Calculated properties

Within r2SCAN+rVV10, Pb15 Ta1 Te24 [P1, #1] is found to have a density of 7.80 g/cm^3, an E_hull (compound itself excluded from the hull) of 128 meV atom⁻¹ and an energy of cohesion of 3.15 eV atom⁻¹.